Simulation summary

initially bare amorphous HfO2, then modified (O replaced by 2 F: 0.8 per nm²), recoil ejection of Hf from the surface, kick along the outward normal to the Hf atom, which has 5 Hf-O and 1 Hf-F bonds to the surface and lies 1.08 Å below the highest atom, 1.19 nm² cell at 0 K, one trajectory after a recoil of 19.77 eV, the departing fragment being the kicked atoms with any ligands that hung on them, less any that have broken away
functional: r2SCAN molecular dynamics
remark: a learned potential made the glass
force opposing the fragment's departure at 109.08 fs: 1.15 eV/Å
force opposing the fragment's departure at 139.98 fs: -2.65 eV/Å
force opposing the fragment's departure at 170.22 fs: 2.74 eV/Å
force opposing the fragment's departure at 207.82 fs: 1.19 eV/Å
force opposing the fragment's departure at 246.99 fs: 0.97 eV/Å